Computed values

[LDA] orthorhombic Rh₂CuNiAl₂ (Cmmm): D(E) averaged from about 0.4 eV below to about 0.4 eV above EF = 0.582 states/eV per atom
[LDA] Cu2PtNiAl4 (Pmmm): D(E) averaged from about 0.4 eV below to about 0.4 eV above EF = 0.247 states/eV per atom
[HSE06+D3(BJ)] trigonal Sn₃SSe₃Te₂ (P3m1), P3m1 atomic arrangement with 0% mixed pairs: D(E) averaged from about 0.4 eV below to about 0.4 eV above EF = 0.129 states/eV per atom
[N12] rhombohedral Ga₇P₂N₂Sb₃ (R3m): D(E) averaged from about 0.4 eV below to about 0.4 eV above EF = 0.124 states/eV per atom
[MS-B86bl] monoclinic Ba₄Au₂O (P2₁/m): D(E) averaged from about 0.4 eV below to about 0.4 eV above EF = 0.666 states/eV per atom
[optB88-vdW] rhombohedral PtCoNi₂Si₈ (R-3m), at 6 GPa: D(E) averaged from about 0.4 eV below to about 0.4 eV above EF = 0.218 states/eV per atom
[LDA] Ni2AgPb (P4/mmm): D(E) averaged from about 0.4 eV below to about 0.4 eV above EF = 0.603 states/eV per atom, highest phonon frequency at q = 0 for the cell used in the calculation = 218.9 1/cm
[PBEsol] ScAg2O4 (I41/a), -2% biaxial strain in the (001) plane (remark: doubtful: the average over energy may be far from the value at the Fermi level itself, and can even change the other way): D(E) averaged from about 0.4 eV below to about 0.4 eV above EF = 0.496 states/eV per atom